Calculated properties

Co2Nb9S6 in P-62m was studied in r2SCAN, where its Bader volume averaged over Co sites equals 16.0 Å^3, its Bader volume averaged over Nb sites equals 14.8 Å^3 and its Bader volume averaged over S sites equals 22.5 Å^3.
mercury(II) sulfide in Pm-3n, no. 223 was studied in r2SCAN+rVV10, where its Bader volume averaged over Hg sites equals 26.9 Å^3 and its Bader volume averaged over S sites equals 28.2 Å^3.
ZrTaNb in Imma was studied in r2SCAN, where its Bader volume averaged over Zr sites equals 16.8 Å^3, its Bader volume averaged over Ta sites equals 23.0 Å^3 and its Bader volume averaged over Nb sites equals 20.7 Å^3.
Fe2Rh3Pd2 in Cmmm was studied in r2SCAN, where its Bader volume averaged over Fe sites equals 10.5 Å^3, its Bader volume averaged over Rh sites equals 14.6 Å^3 and its Bader volume averaged over Pd sites equals 16.6 Å^3.
Within r2SCAN, Cd2S3Zn in Imm2, no. 44 is found to have a Bader volume averaged over Cd sites of 20.3 Å^3, a Bader volume averaged over Zn sites of 13.6 Å^3 and a Bader volume averaged over S sites of 28.5 Å^3.
F9H3Np in Cc, no. 9 was studied in r2SCAN+rVV10, where its Bader volume averaged over Np sites equals 13.9 Å^3, its Bader volume averaged over H sites equals 0.9 Å^3 and its Bader volume averaged over F sites equals 16.4 Å^3.
Within r2SCAN, Pd3PtY4 in Pmm2, no. 25 is found to have a Bader volume averaged over Y sites of 15.9 Å^3, a Bader volume averaged over Pd sites of 28.0 Å^3 and a Bader volume averaged over Pt sites of 30.3 Å^3.
Ba2InMg in Imm2, no. 44 was studied in r2SCAN, where its Bader volume averaged over Ba sites equals 35.1 Å^3, its Bader volume averaged over Mg sites equals 31.9 Å^3 and its Bader volume averaged over In sites equals 53.6 Å^3.
HfMo in Imma was studied in r2SCAN, where its Bader volume averaged over Hf sites equals 15.7 Å^3 and its Bader volume averaged over Mo sites equals 21.1 Å^3.
Within r2SCAN, AgCu2Pd in Cmmm, no. 65 is found to have a Bader volume averaged over Pd sites of 16.3 Å^3, a Bader volume averaged over Cu sites of 11.6 Å^3 and a Bader volume averaged over Ag sites of 15.5 Å^3.
Within r2SCAN+rVV10, C10H21ClCuN3Si in P-1, no. 2 is found to have a Bader volume averaged over N sites of 12.3 Å^3, a Bader volume averaged over H sites of 6.5 Å^3, a Bader volume averaged over Cu sites of 18.9 Å^3, a Bader volume averaged over Si sites of 4.2 Å^3, a Bader volume averaged over C sites of 9.3 Å^3 and a Bader volume averaged over Cl sites of 31.7 Å^3.
Within r2SCAN, Ca5La in P-6m2, no. 187 is found to have a Bader volume averaged over Ca sites of 33.1 Å^3 and a Bader volume averaged over La sites of 70.0 Å^3.
Within r2SCAN, Au3Cu2Ta in P4/mmm, no. 123 is found to have a Bader volume averaged over Ta sites of 14.4 Å^3, a Bader volume averaged over Cu sites of 11.1 Å^3 and a Bader volume averaged over Au sites of 18.7 Å^3.
Within r2SCAN+U+rVV10, Br6Cl2Ga2Mn in C2/m, no. 12 is found to have a Bader volume averaged over Mn sites of 12.1 Å^3, a Bader volume averaged over Ga sites of 12.2 Å^3, a Bader volume averaged over Br sites of 38.0 Å^3 and a Bader volume averaged over Cl sites of 31.4 Å^3.
Within r2SCAN+U+rVV10, Br8Fe2KLi in P-3, no. 147 is found to have a Bader volume averaged over K sites of 25.0 Å^3, a Bader volume averaged over Li sites of 3.9 Å^3, a Bader volume averaged over Fe sites of 12.4 Å^3 and a Bader volume averaged over Br sites of 37.9 Å^3.
Cu3F12K2Sr in R-3m, no. 166 was studied in r2SCAN, where its Bader volume averaged over K sites equals 21.7 Å^3, its Bader volume averaged over Sr sites equals 15.9 Å^3, its Bader volume averaged over Cu sites equals 7.4 Å^3 and its Bader volume averaged over F sites equals 14.5 Å^3.
Within r2SCAN, CaY2 in Cmcm, no. 63 is found to have a Bader volume averaged over Ca sites of 20.9 Å^3 and a Bader volume averaged over Y sites of 43.6 Å^3.
AgCuPd2Sc4 in R-3m, no. 166 was studied in r2SCAN, where its Bader volume averaged over Sc sites equals 11.3 Å^3, its Bader volume averaged over Pd sites equals 26.8 Å^3, its Bader volume averaged over Cu sites equals 21.5 Å^3 and its Bader volume averaged over Ag sites equals 24.5 Å^3.
Br8Ca3Ge in R-3m, no. 166 was studied in r2SCAN+rVV10, where its Bader volume averaged over Ca sites equals 13.6 Å^3, its Bader volume averaged over Ge sites equals 17.9 Å^3 and its Bader volume averaged over Br sites equals 39.4 Å^3.
Within r2SCAN, La2YAl2 in Immm is found to have a Bader volume averaged over La sites of 26.9 Å^3, a Bader volume averaged over Y sites of 22.5 Å^3 and a Bader volume averaged over Al sites of 33.0 Å^3.
La3NiBi in Pnma was studied in r2SCAN+rVV10, where its Bader volume averaged over La sites equals 26.7 Å^3, its Bader volume averaged over Ni sites equals 28.2 Å^3 and its Bader volume averaged over Bi sites equals 44.1 Å^3.
La6S4Sn in Cmcm, no. 63 was studied in r2SCAN+rVV10, where its Bader volume averaged over La sites equals 25.4 Å^3, its Bader volume averaged over Sn sites equals 45.3 Å^3 and its Bader volume averaged over S sites equals 27.9 Å^3.
Within r2SCAN, Cr2Ni3Rh3 in Pmmm, no. 47 is found to have a Bader volume averaged over Cr sites of 9.7 Å^3, a Bader volume averaged over Ni sites of 11.4 Å^3 and a Bader volume averaged over Rh sites of 15.3 Å^3.
Within r2SCAN, La4Au3In in Pmm2 is found to have a Bader volume averaged over La sites of 24.9 Å^3, a Bader volume averaged over Au sites of 32.8 Å^3 and a Bader volume averaged over In sites of 33.2 Å^3.